Calculated properties

formula	space group	functional	heat of formation [eV per atom]
rhombohedral Zn2Cd2Be3Te7	R3m	PET-OMAD-S (machine-learned potential)	-0.31